Compound; Space group; Case; Functional; Remark; Result
TiN; Fm-3m; [100] tensile deformation with full transverse and shear relaxation; DFT (r2SCAN); -; "strain energy at 1% tensile strain 1.7 meV/atom; strain energy at 2.5% tensile strain 9.8 meV/atom; strain energy at 5% tensile strain 35.1 meV/atom; strain energy at 7.5% tensile strain 71.4 meV/atom"
HfO2; P21/c; baddeleyite cell with a < b < c and monoclinic angle 100°, compressed in the [100] direction, free to deform laterally and in shear; DFT (r2SCAN); -; "E_strain at 0.8% compressive strain 0.6 meV/atom; E_strain at 2% compressive strain 3.5 meV/atom; E_strain at 4% compressive strain 13.4 meV/atom; E_strain at 6% compressive strain 29.1 meV/atom; E_strain at 8% compressive strain 49.8 meV/atom; E_strain at 10% compressive strain 74.1 meV/atom"
Ga2O3; C2/m; β-Ga2O3 structure, b < c < a, β = 104°, uniaxial tensile stress along [100]; DFT (r2SCAN); -; "strain energy at 11.2% tensile strain 53.6 meV/atom; strain energy at 12.5% tensile strain 62.3 meV/atom"
GaAs; F-43m; ordered alloy with Mg on 1 of 8 Ga sites, neutral Ga7MgAs8 cell of symmetry F-43m, in shear on (111) along [11-2], other stresses relaxed; DFT (r2SCAN); -; "deformation energy (1.4% strain in shear) 0.4 meV/atom; deformation energy (3.5% strain in shear) 2.2 meV/atom; deformation energy (7% strain in shear) 8.6 meV/atom; deformation energy (10.5% strain in shear) 19.3 meV/atom; deformation energy (14% strain in shear) 33.8 meV/atom; deformation energy (17.5% strain in shear) 51.8 meV/atom"
NiSi; Pnma; isostructural with MnP, axes chosen so that b < a < c, pulled parallel to [101], only the axial stress nonzero; DFT (r2SCAN); past the peak, where the crystal may have given way; strain energy at 4.1% tensile strain 10.2 meV/atom
MoSi2; I4/mmm; C11b-type structure, tensile axis [110], uniaxial stress state; DFT (r2SCAN); past the first instability in r2SCAN; "strain energy at 12.5% tensile strain 213.2 meV/atom; strain energy at 15% tensile strain 287.1 meV/atom; strain energy at 17.5% tensile strain 365.5 meV/atom; strain energy at 20% tensile strain 446.3 meV/atom; strain energy at 22.5% tensile strain 527.8 meV/atom; strain energy at 25% tensile strain 608.6 meV/atom"
SiC; P63mc; 4H polytype, [10-10] uniaxial compression, all other stress components zero; DFT (r2SCAN); -; "E_strain at 0.8% compressive strain 1.1 meV/atom; E_strain at 2% compressive strain 6.7 meV/atom; E_strain at 4% compressive strain 27.0 meV/atom; E_strain at 6% compressive strain 61.5 meV/atom; E_strain at 8% compressive strain 110.7 meV/atom; E_strain at 10% compressive strain 174.4 meV/atom"
Si; Fd-3m; in tension along [110], other stresses relaxed; DFT (r2SCAN); -; "strain energy at 30% tensile strain 523.1 meV/atom; strain energy at 31.2% tensile strain 549.6 meV/atom; strain energy at 32.5% tensile strain 573.6 meV/atom"
AlN; P63mc; ordered alloy formed by replacing 1 out of every 2 Al atoms with Ga, wurtzite-derived AlGaN2 cell in P3m1, no net charge, (0001) planes fully occupied by gallium, shear loading along [-12-10] on (10-10), relaxed so that only the applied shear stress remains; DFT (r2SCAN); -; "deformation energy (21% strain in shear) 164.1 meV/atom; deformation energy (24.5% strain in shear) 212.9 meV/atom; deformation energy (28% strain in shear) 262.6 meV/atom; deformation energy (31.5% strain in shear) 310.1 meV/atom"
InP; F-43m; fully relaxed (001)[110] shear deformation; DFT (r2SCAN); -; "deformation energy (1.4% strain in shear) 0.7 meV/atom; deformation energy (3.5% strain in shear) 4.5 meV/atom; deformation energy (7% strain in shear) 18.0 meV/atom; deformation energy (10.5% strain in shear) 40.1 meV/atom; deformation energy (14% strain in shear) 70.6 meV/atom; deformation energy (17.5% strain in shear) 108.7 meV/atom"
Cu; Fm-3m; in tension along [110], other stresses relaxed; DFT (r2SCAN); -; strain energy at 10% tensile strain 28.1 meV/atom
Al2O3; R-3c; corundum phase, relaxed shear deformation on the (0001) plane in the [1-100] direction; DFT (r2SCAN); -; "deformation energy (1.4% strain in shear) 0.8 meV/atom; deformation energy (3.5% strain in shear) 4.8 meV/atom; deformation energy (7% strain in shear) 18.7 meV/atom; deformation energy (10.5% strain in shear) 40.6 meV/atom; deformation energy (14% strain in shear) 68.3 meV/atom; deformation energy (17.5% strain in shear) 98.7 meV/atom"